DFT results

Task: estimate the r²SCAN result for an O vacancy near the interface of amorphous SiO2 on amorphous InGaZnO4 (model 2) (5.7 Å into the amorphous SiO2 from interface 1) (remark: one site in one model; shallow levels aren't counted).
Answer: q(E$_F$ = E$_{VBM}$), a-InGaZnO$_4$ 2 e and defect charge state with the Fermi level at the conduction band edge of amorphous InGaZnO$_4$ 0.00 e